First-principles data

Nb4SiGe3Se4 (I-42m) was studied in rVV10 (remark: doubtful: the cell and its end members may not have kept one structure), where its ΔE_mix vs. P4/nmm NbSiSe and P4/nmm NbGeSe equals -1.350 meV/atom.